Calculated properties

When the reaction MoCp2Cl2* → MoCp2Cl* + Cl* on Mo(110) is calculated with harmonic transition-state theory on optB88-vdW//rev-vdW-DF2 (remark: the same calculation in rev-vdW-DF2 missed its lab check on barriers; it probably has a faster way to split; further bonds break past the saddle), the log10(k$_{f}$/s⁻¹) at 200 °C is 9.6, the log10(k$_{f}$/s⁻¹) at 300 °C is 10.2, the log10(k$_{f}$/s⁻¹) at 400 °C is 10.5 and the log10 of the probability of reaction per surface impingement from the gas at 300 °C is 0.0.